DFT results

freestanding (100)-oriented HfO2 thin film 4 cation layers thick, cut from the ferroelectric orthorhombic Pca2_1 phase, polar axis: c, adsorbed H2O: 2 per face, cell area: 25 Å² / HSE06 on r2SCAN+rVV10 geometries (remark: not checked against measurements; sensitive to the arrangement of H; the k-mesh can miss a band edge) / electron affinity measured from the bulk E_C to the mean of the two surface vacuum levels: 0.81 eV
ZnO (110) slab, free-standing, with 10 cation monolayers, taken from bulk zinc blende (F-43m) ZnO, 2×2 slab with H2O adsorbed on both sides, 6 per 58 Å² on each, indexed to a 4.5 × 4.5 × 4.5 Å cell / one-shot HSE06 on r2SCAN+rVV10 orbitals and geometries (remark: not checked against measurements; sensitive to the arrangement of H; the k-mesh can miss a band edge) / electron affinity measured from the bulk E_C to the mean of the two surface vacuum levels: 3.79 eV
freestanding (100)-oriented Hf0.5Zr0.5O2 thin film 3 cation layers thick, cut from the ferroelectric orthorhombic Pca2_1 phase, c-axis polarization, alternating hafnium and zirconium planes, uncovered surfaces / one-shot HSE06 on r2SCAN+rVV10 orbitals and geometries (remark: not checked against measurements; it may have no barrier to the lower form; only metastable; the k-mesh can miss a band edge) / χ (bulk CBM, P⁺ surface): 2.73 eV / electron affinity of the P− face measured from the bulk E_C: 2.86 eV
unsupported 6-cation-layer ZrO2 (001) slab cleaved from the centrosymmetric orthorhombic Pbcn phase, indexed with a = 5.0 Å, b = 5.6 Å, c = 5.2 Å, coverage of 1 H2O per 28 Å² on each surface / one-shot HSE06 on r2SCAN+rVV10 orbitals and geometries (remark: not checked against measurements; the Pbcn crystal isn't quite a minimum; it may have no barrier to the lower form; sensitive to the arrangement of H; only metastable; the k-mesh can miss a band edge) / electron affinity measured from the bulk E_C to the mean of the two surface vacuum levels: 1.00 eV